Computed values

r²SCAN+rVV10 run on Ru at the coincidence interface of Cu(111) with two sheets of 2H-MoS2, preferred site, area per solute 1.04 nm², surface cell ratio 19:12, relative rotation 6.6°, residual MoS2 strain -0.2% / -0.2% (remark: an idealized interface, with no sites tried inside the MoS2) finished: shortest Ru-S distance from the solute = 2.30 Å, shortest Ru-Cu distance from the solute = 2.66 Å, shortest Ru-Mo distance from the solute = 2.88 Å, Bader charge of the Ru solute = 0.09 e, Hirshfeld magnetic moment of the Ru solute = 0.00 μB, Voronoi volume of the Ru solute = 13.0 Å³
harmonic transition-state theory on rev-vdW-DF2 run on surface step Zr(C2H5)F3* → ZrF3* + C2H5* on Al-terminated ZrAl3(110) with the D0₂₃ structure (remark: this method missed its lab check on barriers) finished: log10 of the forward rate constant in s⁻¹ (200 °C) = 4.3, log10 of the forward rate constant in s⁻¹ (300 °C) = 6.0, log10 of the forward rate constant in s⁻¹ (400 °C) = 7.2, log10 of the backward rate constant in s⁻¹ (300 °C, per site at unit coverages) = 9.5
HSE06-D3(BJ)//r²SCAN+rVV10 run on β-phase PbF2(111), reaction Pb* + 2 F* + 2 NH3(g) → Pb vacancy + PbF2(NH3)2(g) at a top Pb atom (originally bonded to 7 F), lateral cell area of 1.35 nm² (remark: not checked against measurements; the vacancy's form may be peculiar to r2SCAN+rVV10) finished: overall reaction energy per atom removed = 1.68 eV
LAK on r²SCAN geometries run on am-Ga2O3, O atom (bonded to 3 Ga; 3.44 Å from the defect) at an O vacancy (charge +2; the missing O was bonded to 3 Ga; nearest metals Ga at 1.6 Å, Ga at 2.5 Å, Ga at 2.7 Å, Ga at 3.2 Å and Ga at 3.3 Å) (remark: such values missed their lab check; a learned potential made the glass) finished: quadrupole coupling C_Q of ¹⁷O = 6.63 MHz